| crystal | symmetry | case | functional | net spin moment [μB per atom] |
|---|---|---|---|---|
| WCr2PtC | P4/mmm | on the lattice of WCr2PtN | TM | 0.00 |